* Mn3Fe3Si2 [No. 160]: DFT-r2SCAN magnetization M 0.0 μB per atom
* LiThPdIn [No. 216]: DFT-HSE06 calculated minimum vertical gap between the valence and conduction bands 0.51 eV, calculated fundamental gap including spin–orbit effects 0.18 eV, calculated SOC-corrected minimum direct gap 0.26 eV
* Zn2InVO6 [No. 15]: DFT-r2SCAN size of the In NMR quadrupolar coupling CQ 489 MHz, position of the highest-frequency peak in the indium NQR spectrum 78.1 MHz, EFG Vzz (V) 3.80 ×10²¹ V/m², vanadium electric field gradient (EFG) asymmetry parameter 0.00, size of the V NMR quadrupolar coupling CQ 4.78 MHz, position of the highest-frequency peak in the vanadium NQR spectrum 1.02 MHz
* MnCoCuZn [No. 216]: DFT-r2SCAN electronic DOS at the Fermi energy 0.28 per eV per atom
* PdPt5B3 [C2/m]: DFT-r2SCAN calculated fundamental gap including spin–orbit effects 0.00 eV
* LiTa3O8 [Pmma]: DFT-r2SCAN average Bader charge of Li 0.91 e, average Bader charge of Ta 3.07 e, average Bader charge of O -1.26 e
* CoGeRuO6 [No. 163]: r2SCAN+U 11 component of the elastic stiffness tensor in Voigt notation 335 GPa, 12 component of the elastic stiffness tensor in Voigt notation 150 GPa, 13 component of the elastic stiffness tensor in Voigt notation 88.3 GPa, 33 component of the elastic stiffness tensor in Voigt notation 190 GPa, 44 component of the elastic stiffness tensor in Voigt notation 70.9 GPa, 15 component of the elastic stiffness tensor in Voigt notation -7.5 GPa
* BiVSbO6 [C2/c]: r2SCAN+U number of electrons in occupied 5s states per Sb atom 0.7, mean energy of the filled antimony 5s states measured from the valence band edge -9.02 eV, number of electrons in occupied 5p states per Sb atom 1.0, mean energy of the filled antimony 5p states measured from the valence band edge -5.99 eV, number of electrons in occupied 2p states per O atom 5.0, mean energy of the filled oxygen 2p states measured from the valence band edge -3.92 eV